Computed values

[r²SCAN] LaBiTe2F2 [P3m1], superlattice with 1/1 periodicity: formation energy = -2.00 eV per atom